Computed values

compound  space group  system  theory  result
InGa3O6  Cm  +3.6% biaxial strain in the (100) plane  GGA-PBE  longest distance from O to its first shell of neighbours 2.260 Å; strain normal to the (100) plane -6.810 %
Ce2HfO6  No. 71  under uniaxial strain of +2% in the [100] direction  GGA-PBEsol  longest distance from O to its first shell of neighbours 2.823 Å; mean transverse strain -0.644 %
ordered Hf0.5Ti0.5O2  No. 30  -1.2% isotropic strain within the (001) plane  GGA-PBE  longest distance from O to its first shell of neighbours 2.249 Å; strain normal to the (001) plane 1.345 %
LiGaO2  Pna21  -  GGA-PBEsol  longest distance from O to its first shell of neighbours 1.983 Å